Calculated properties

| Crystal | Symmetry | Functional | Remark | Result |
|---|---|---|---|---|
| rhombohedral Y8As3Se5 | R-3m | r2SCAN meta-GGA | metallic, and in good metals electrons carry most of the heat | B/G 1.60; speed of longitudinal sound waves 5.09 km s⁻¹; transverse speed of sound 2.97 km s⁻¹; mean acoustic wave velocity 3.30 km s⁻¹; Debye characteristic temperature 339 K; minimum phonon thermal conductivity 0.73 W/mK |
| Ba3Cr2O8 | C2 | HSE06 hybrid DFT | - | calculated band gap 2.3 eV |
| monoclinic Ta2PdS6 | C2/m | r2SCAN+rVV10 | - | B/G 1.77; speed of longitudinal sound waves 3.70 km s⁻¹; transverse speed of sound 2.10 km s⁻¹; mean acoustic wave velocity 2.34 km s⁻¹; Debye characteristic temperature 258 K; minimum phonon thermal conductivity 0.61 W/mK |
| tetragonal La2CuGa10 | I4/mmm | r2SCAN meta-GGA | - | average volume per atom 19 Å³ per atom |